First-principles data

- Au3ZnGa2 (space group P4/mmm), on the lattice of Ir3ZnGa2: DFT (r2SCAN) theoretical bandgap 0.00 eV
- Ge3TaC (space group Pm-3m): hybrid DFT (HSE06) theoretical bandgap 0.00 eV